Simulation summary

wurtzite GaN with substitutional Ca on 18.8% of cations, charge-compensated by N vacancies on 6.25% of the N sublattice, relaxed lattice parameters and positions (zero stress), one Ga39Ca9N45 SQS, no configurational averaging; DFT-HSE06 (remark: not checked against measurements); electromechanical coupling factor kt² 4.5 %
wurtzite ZnS doped with 33.3% Cd on the cation sites, relaxed lattice parameters and positions (zero stress), one Zn32Cd16S48 SQS, no configurational averaging; r2SCAN+rVV10 (remark: not checked against measurements); electromechanical coupling factor kt² 1.1 %
wurtzite BeO doped with 25% Zn on the cation sites, relaxed lattice parameters and positions (zero stress), one Be36Zn12O48 SQS, no configurational averaging; r2SCAN+rVV10 (remark: not checked against measurements); electromechanical coupling factor kt² 1.3 %
wurtzite ZnO doped with 33.3% Co on the cation sites, relaxed lattice parameters and positions (zero stress), one Zn32Co16O48 SQS, no configurational averaging; DFT-HSE06 (remark: not checked against measurements; an electronic state is unsure); electromechanical coupling factor kt² 6.3 %
wurtzite ZnO doped with 33.3% Mn on the cation sites, relaxed lattice parameters and positions (zero stress), one Zn32Mn16O48 SQS, no configurational averaging; DFT-HSE06 (remark: not checked against measurements; an electronic state is unsure); electromechanical coupling factor kt² 8.3 %
anion-substituted WZ Zn0.67Mg0.33O ([Se] = 4.17% of anions), relaxed lattice parameters and positions (zero stress), one Zn32Mg16O46Se2 SQS, no configurational averaging; DFT-PBEsol (remark: not checked against measurements); electromechanical coupling factor kt² 11.8 %